compound, space group, theory, energy of formation [eV per atom]
Hf₃ScGe₄Sb₄, P1̄, r2SCAN, -0.53